First-principles data

compound & symmetry & case & functional & remark & ²⁹Si isotropic hyperfine coupling constant [MHz] & ²⁹Si anisotropic hyperfine parameter b (with A∥ = a + 2b) [MHz] \\
\hline
diamond cubic Si & Fd-3m, No. 227 & Mn_{i}-B_{Si}, charge 0, spin 2, about Cs symmetry, nucleus: Si with 4 Si at 2.35 to 2.36 Å, 4.8 Å from the atom with the most spin, mean of 2 alike & r2SCAN on HSE06 geometries & the isotropic part lacks core polarization & -4.96 & -0.91 \\
zinc-blende Si0.5Ge0.5 & F-43m, No. 216 & Si_{i} center, an ordered alloy, charge -1, spin 1/2, about C1 symmetry, nucleus: Si with 4 Ge at 2.38 to 2.40 Å, 5.17 Å from the atom with the most spin, the lower in isotropic coupling's size of 2 such & r2SCAN on HSE06 geometries & the state is in doubt; probably depends on the cell's size; the isotropic part lacks core polarization & -43.2 & -0.60 \\
4H-SiC & - & H_{i}-Al_{Si}, 4H polytype, charge -1, spin 1/2, on the quasi-cubic site of Si, about Cs symmetry, nucleus: Si with 4 C at 1.89 to 1.91 Å and 1 H at 2.02 Å, 2.02 Å from the atom with the most spin & r2SCAN on HSE06 geometries & this charge is never the stable one; the isotropic part lacks core polarization & -27.6 & 0.73 \\
Si2N2O & Cmc21 & N on O's site next to a vacancy of O, charge +2, spin 1/2, about Cs symmetry, nucleus: Si with 1 O at 1.62 Å and 3 N at 1.72 to 1.73 Å, 3.22 Å from the atom with the most spin, mean of 2 alike & HSE06 hybrid DFT & the isotropic part lacks core polarization & 1.58 & -0.37 \\
β-Si3N4 & P63/m & Si on N's site, charge 0, spin 1/2, on the N site with 3 Si at a mean 1.73 Å, about C3h symmetry, nucleus: Si with 3 N at 1.72 to 1.73 Å and 1 Si at 2.12 Å, 2.12 Å from the atom with the most spin, mean of 3 alike & r2SCAN on HSE06 geometries & this charge is never the stable one; the isotropic part lacks core polarization & 36.1 & 2.21 \\
alpha-quartz SiO2 & P3221, No. 154 & Va_{O}-Va_{O}, charge -1, spin 1/2, about C2 symmetry, nucleus: Si with 3 O at 1.66 to 1.68 Å and 1 Si at 2.53 Å, 2.53 Å from the atom with the most spin, mean of 2 alike & DD-PBE0 on HSE06 geometries & the isotropic part lacks core polarization & -551 & -20.4 \\